DFT results

MgAl$_2$S$_4$ (100) in No. 62 | DFT-r2SCAN | ionization potential 6.65 eV
BaSi(PO$_4$)$_2$ in No. 12 | the study of doping limits (r²SCAN, against HSE06's band edges) | n-type doping limit below the conduction-band bottom 2.66 eV | p-type doping limit above the valence-band top 0.76 eV
Mg$_3$TiIn$_8$Sn$_4$As$_{16}$ in No. 119 | r²SCAN+rVV10 | bulk modulus 58 GPa
SrAlSnH in No. 156 | r²SCAN+rVV10 | density 4.40 g/cm³ | energy above competing phases -66 meV/atom | cohesive energy 3.44 eV/atom
MnPdO$_4$ in No. 14 | DFT-r2SCAN | density 6.36 g/cm³ | energy above competing phases 22 meV/atom | cohesive energy 4.32 eV/atom
K$_3$Ca$_2$F$_7$ in No. 139 | r²SCAN+rVV10 | lowest optical vibration at Γ -38 cm⁻¹ | highest vibration at Γ, without the longitudinal shift 469 cm⁻¹
ScNi$_4$Sb$_2$ in No. 136 | DFT-r2SCAN | magnetic moment 0.00 μB/atom
AcSn5 in Immm, (103) surface | DFT-r2SCAN | work function 3.88 eV
Hg$_{16}$Be$_{16}$OTe$_{31}$ in No. 5 | HSEsol | volume 27.0 Å³/atom
Bi2Sb2Te3Se3 in R3m | r²SCAN+rVV10 | density 6.83 g/cm³ | energy above competing phases 3 meV/atom | cohesive energy 2.90 eV/atom
CaMgTi$_2$O$_6$ in No. 105 | DFT-r2SCAN | calculated band gap 3.05 eV
Cd8InAl7Sb8Te8 in P1 | HSEsol | calculated band gap with spin-orbit coupling 1.42 eV | density 5.29 g/cm³ | energy above competing phases 15 meV/atom
BiZr$_{15}$O$_{32}$ in No. 1 | PBE0 (remark: the magnetic order is undecided) | magnetic moment 0.02 μB/atom
K$_2$SeO$_3$ in No. 147 | DFT-HSE06 | calculated band gap 5.73 eV
Sb$_3$O$_4$F in No. 14 | r²SCAN+rVV10 | magnetic moment 0.00 μB/atom
Zn$_8$MoTe$_7$O$_{32}$ in No. 5 | r²SCANh | magnetic moment 0.00 μB/atom